Computed values

Formula, Symmetry, Case, Functional, Remark, Surface energy [J/m²]
Mn2Te3(0001), P-31c, -, r²SCAN, -, 0.33
Cr2Se2S, C2/c, (100) surface, r2SCAN+rVV10, -, 1.08
MnP-type iron arsenide(210), Pnma, -, r²SCAN, -, 1.09
Rb4Ba6Ni5Ir5O30, P-3m1, (01-12) surface, r²SCAN, -, 0.72
FeGa2Ge, P42nm, "(001) surface, no spin", r²SCAN, may be polar, 1.10
vanadium(V) oxide(011), Cmm2, -, r²SCAN, may be polar, 0.50
MgMo2O7, P21/c, (11-2) surface, r2SCAN+rVV10, perhaps lowered by a distortion, 0.46
SrBr2, Pnma, (100) surface, r²SCAN, -, 0.15